Computed values

monoclinic W2Co3Ru3 (Pm) was studied in r²SCAN, where its volume equals 12.9 Å³ per atom. Within r²SCAN, cubic OsBe5 (F-43m) is found to have a density of 7.41 g/cm³, an energy above competing phases of 110 meV/atom, a cohesive energy of 4.70 eV/atom and a states at Fermi level of 0.55 per eV per atom.